{"compound": "Ru(CH₃C(O)CHC(CH₂)O) on the Ru(101̄1) surface", "method": "rev-vdW-DF2", "adsorbate net charge from Bader charge analysis [e]": -0.75, "ΔΦ (after minus before adsorption) at one adsorbate per 0.93 nm² [eV]": -0.44, "ω_max of the adsorbate (harmonic) [cm^-1]": 3050}
{"compound": "CH2CNC adsorbed on Ir(111)", "method": "rev-vdW-DF2", "adsorbate net charge from Bader charge analysis [e]": -0.64, "ΔΦ (after minus before adsorption) at one adsorbate per 1.03 nm² [eV]": -0.24, "ω_max of the adsorbate (harmonic) [cm^-1]": 3055}
{"compound": "CHNH₂* on Al/Co-terminated CoAl(110)", "method": "rev-vdW-DF2", "remark": "some starts fell apart, so it may be short-lived", "adsorbate net charge from Bader charge analysis [e]": -0.56, "ΔΦ (after minus before adsorption) at one adsorbate per 0.91 nm² [eV]": -0.85, "ω_max of the adsorbate (harmonic) [cm^-1]": 3385}
{"compound": "SiH₂Cl on the (321) surface of molybdenum", "method": "rev-vdW-DF2", "remark": "some starts fell apart, so it may be short-lived", "adsorbate net charge from Bader charge analysis [e]": -0.72, "ΔΦ (after minus before adsorption) at one adsorbate per 1.11 nm² [eV]": 0.28, "ω_max of the adsorbate (harmonic) [cm^-1]": 1411}
{"compound": "AlMe2Cl adsorbed on bare β-Mo2N(001)", "system": "0.69 intact molecules per nm²", "method": "r²SCAN+rVV10", "remark": "the surface is metastable, as it has a lower form", "Q_Bader(adsorbate), net [e]": -0.21, "adsorption-induced work function change [eV]": -0.07}
{"compound": "Si(nPr)Cl3 adsorbed on TiN(111), with a full layer of O in the places of the next N, and H on one O in three", "system": "1.08 intact molecules per nm²", "method": "r²SCAN+rVV10", "remark": "an idealized termination", "Q_Bader(adsorbate), net [e]": 0.03, "adsorption-induced work function change [eV]": 0.28}
{"compound": "CHF₃ adsorbed at the fluorinated (1̄11) face of monoclinic HfO₂, 18.3 F per square nanometre", "system": "0.76 intact molecules per nm²", "method": "r²SCAN+rVV10", "remark": "the surface is metastable, as it has a lower form", "Q_Bader(adsorbate), net [e]": 0.02, "VL shift upon adsorption [eV]": -0.26}
{"compound": "CpH adsorbed on bare Cu(111)", "system": "1.14 intact molecules per nm²", "method": "r²SCAN+rVV10", "Q_Bader(adsorbate), net [e]": -0.16, "adsorption-induced work function change [eV]": -1.17}
{"compound": "GaMe3 adsorbed on bare C54-TiSi2(001)", "system": "coverage 0.64 per nm², intact", "method": "r²SCAN+rVV10", "remark": "the thin slab distorts; the surface is metastable, as it has a lower form; at best metastable, as a reacted form is lower in r2SCAN+rVV10", "Q_Bader(adsorbate), net [e]": -0.40, "adsorption-induced work function change [eV]": -0.04}
{"compound": "InMe3 adsorbed on β-Si3N4(0001) with 6.0 NH2 and 6.0 NH per nm²", "system": "0.67 intact molecules per nm²", "method": "r²SCAN+rVV10", "Q_Bader(adsorbate), net [e]": -0.11, "VL shift upon adsorption [eV]": 0.84}
{"compound": "ZrCl4 adsorbed on dried amorphous SiO2, with strained, exposed Si and 1.4 free OH per nm²", "system": "coverage 0.69 per nm², intact", "method": "r²SCAN+rVV10", "remark": "one small patch, and a learned potential made the glass; the surface is metastable, as it has a lower form; at best metastable, as a reacted form is lower in r2SCAN+rVV10", "Q_Bader(adsorbate), net [e]": -0.01, "VL shift upon adsorption [eV]": 0.28}
{"compound": "Ni(CO)3 adsorbed on Ni-terminated δ-Ni2Si(100) (axes b < a < c)", "method": "rev-vdW-DF2", "adsorbate net charge from Bader charge analysis [e]": -0.58, "ΔΦ (after minus before adsorption) at one adsorbate per 1.05 nm² [eV]": 0.61, "ω_max of the adsorbate (harmonic) [cm^-1]": 1936}